First-principles data

MgCu2SiSe2S2 (space group Fmm2), vacancy on the Si sublattice (V_Si) by DFT-HSE06 => (+2/+1) defect level above the top of the valence band 0.40 eV, (+2/+1) defect level below the bottom of the conduction band 2.01 eV, (+1/0) defect level above the top of the valence band 0.82 eV, (+1/0) defect level below the bottom of the conduction band 1.59 eV, (0/-1) defect level above the top of the valence band 0.94 eV, (0/-1) defect level below the bottom of the conduction band 1.47 eV
Y3ScO6 (space group Cmc21), N on O's site, site 4a at 0 0.48 0.83 by r2SCAN with HSE06 band edges => (0/-1) defect level above the top of the valence band 2.10 eV, (0/-1) defect level below the bottom of the conduction band 3.30 eV
YCrTeO6 (space group P-31c) by r2SCAN+U => NN Te–O separation 1.93 angstrom, NN Cr–O separation 1.99 angstrom, NN Y–O separation 2.30 angstrom
Ta2Ca4O9 (10-3) surface (space group P2_1/c), terminated by Ca2Ta2O5 over O by DFT-r2SCAN => surface energy γ 1.12 J/m^2
Bi2SbSe3 (0001) surface (space group P-3m1), terminated by Se over Bi, Se, Bi, Se and Sb by r2SCAN+rVV10 => out-of-plane displacement of outer selenium atoms (positive away from the slab centre) -0.01 angstrom
V7O13 (space group P-1) by r2SCAN+U => net spin moment 0.45 Bohr magnetons per atom
ordered Cd0.25Zn0.75Se (space group P-43m), neutral vacancy on the Zn sublattice (V_Zn), Zn-rich chemical potentials by DFT-r2SCAN => unrelaxed formation energy E_f 3.91 eV
La2Si3O9 (0001) surface (space group P6_3/m), terminated by La over 3 O by DFT-r2SCAN => surface energy γ 1.23 J/m^2
Cu3SmBa2O6 (001) surface (space group P4/mmm), terminated by Ba over O and, on the other side, terminated by Cu over 2 O by DFT-r2SCAN => surface energy averaged over both terminations 1.31 J/m^2, half the trace of the mean surface stress tensor (tensile positive) 1.7 N/m
YBrF2 (space group R-3m) by r2SCAN+rVV10 => NN Y–F separation 2.25 angstrom, NN Y–Br separation 3.00 angstrom
PrCsS2 (space group R-3m), substitutional Zr on the Pr site (Zr_Pr) by r2SCAN+rVV10 with HSE06 band edges (remark: further charges may be stable) => non-4f unpaired-electron count for net charge +1 0.00, non-4f unpaired-electron count for net charge 0 1
ordered WSe0.5S1.5 (space group Pm), vacancy on the S sublattice (V_S), crystallographic site 1b, atomic coordinates (0.33, 0.5, 0.24) by r2SCAN+rVV10 with HSE06 band edges => E_ZPL (hole capture, initial charge -1) 1.02 eV, dFC (hole capture, initial charge state -1) 0.10 eV, mean phonon energy ħω for hole capture at q = -1 20 meV, HR factor S, lower limit (h⁺ capture, charge state -1) 4.9, classical barrier height Eb for nonradiative h⁺ capture at q = -1 2.16 eV, peak emission energy Eem for hole capture at charge -1 (if radiative) 0.92 eV
sanbornite (barium disilicate), vacancy on the Ba sublattice (V_Ba), at the chemical potential limit most favorable to the defect by r2SCAN with HSE06 band edges => defect formation energy at mid-gap 1.96 eV
monoclinic zirconium(IV) oxide, Ta–O complex (Ta_Zr–O_i) by PBE0 => binding energy (Ta_Zr[+1] + O_i[+1] → (Ta_Zr–O_i)[+2], positive means attraction) -0.17 eV, binding energy (Ta_Zr[+1] + O_i[-2] → (Ta_Zr–O_i)[-1], positive means attraction) 0.44 eV
ZnGe0.125Si0.875P2 (space group I-42d), configurationally random alloy by DFT-HSE06 => theoretical band gap Eg 1.99 eV
CuLa3SiS7 (space group P6_3), substitutional N on the S site (N_S), 6c site (0.12, 0.59, 0.28) by DD-RSH-CAM => (+1/0) defect level above the top of the valence band 0.32 eV, (+1/0) defect level below the bottom of the conduction band 2.73 eV, (0/-1) defect level above the top of the valence band 1.36 eV, (0/-1) defect level below the bottom of the conduction band 1.69 eV
TlMg2Li (111) surface (space group Fm-3m), terminated by a half layer of Li over Mg by DFT-r2SCAN => mean of the two principal surface stresses (tension positive) 0.6 N/m
Zn2CuCa2P3 (space group P6_3/mmc), substitutional Li on the Zn site (Li_Zn) by r2SCAN with HSE06 band edges (remark: Its formation energy is below zero at every Fermi level, so either the crystal takes up this defect in bulk, or a competing phase that would limit it isn't listed) => (0/-1) defect level above the top of the valence band 0.02 eV, (0/-1) defect level below the bottom of the conduction band 0.87 eV
MgB2C2 (110) surface (space group Pnnm), terminated by B over C and B, from the bulk band edges by DFT-HSE06 => ionization energy 4.12 eV
Nd2Ni2In (space group P4/mbm), (100) surface, ending in half a plane of In over Ni by DFT-r2SCAN => electron work function 3.68 eV
BiGaPt2Zr2 (space group I-42d), vacancy on the Ga sublattice (V_Ga) by DD-RSH-CAM (remark: further charges may be stable) => (+1/0) defect level above the top of the valence band 0.31 eV, (+1/0) defect level below the bottom of the conduction band 0.74 eV, (0/-1) defect level above the top of the valence band 0.64 eV, (0/-1) defect level below the bottom of the conduction band 0.42 eV, (-1/-2) defect level above the top of the valence band 0.72 eV, (-1/-2) defect level below the bottom of the conduction band 0.34 eV
Bi2Ca2O2S3 (10-1) surface (space group C2/m), terminated by Ca over O, from the bulk band edges by DFT-r2SCAN => E_vac − E_CBM 2.41 eV
brannerite-type copper(II) metavanadate (111) surface (space group C2/m), terminated by O over 2 O, from the bulk band edges by DFT-r2SCAN => E_vac − E_CBM 6.25 eV
Ti2K6O7 (10-2) surface (space group P2_1/c), terminated by KO over K, from the bulk band edges by DFT-r2SCAN => E_vac − E_CBM 0.01 eV
AlFeSi2 (111) surface (space group Cmcm), terminated by Si over Al by DFT-r2SCAN => surface energy γ 1.51 J/m^2
brownmillerite Sr2In2O5 (space group Ima2) by r2SCAN with HSE06 band edges => Fermi-level limit for hole doping measured upward from the top of the valence band 0.18 eV, depth of the n-type pinning level below EC -0.48 eV
ScBi3O6 (space group R-3), vacancy on the Sc sublattice (V_Sc), Wyckoff position 3a at (0, 0, 0), chemical potentials most favourable to the defect by r2SCAN with HSE06 band edges => ΔEf(q = -3) with the Fermi energy at the VBM 4.73 eV
Ba5Ru2O11 (110) surface (space group C2/c), terminated by Ba (out of Ba3Ru2) over O, a half layer of O, 2 O, Ba2Ru2 (out of Ba3Ru2) and 2 O, from the bulk band edges by DFT-r2SCAN => E_vac − E_CBM 1.91 eV
HfSiO4 (space group I41/amd), Fe migration by the interstitial mechanism, zircon-type, charge 0, unpaired electrons: 2 by DFT-r2SCAN => migration barrier Em in the [0 0 1] direction 0.43 eV, upper limit on E_mig for 3D diffusion 2.62 eV
Ba4O3 (space group R-3m), (01-15) surface, ending in Ba over O by r2SCAN+rVV10 => out-of-plane displacement of outer barium atoms (positive away from the slab centre) 0.37 angstrom
AlPdTi (0001) surface (space group P6_3/mmc), terminated by PdAl over Ti by DFT-r2SCAN => electron work function 4.61 eV
Ta3TiC4 (space group Pm-3m) by DFT-r2SCAN => enthalpy of formation -0.81 eV atom⁻¹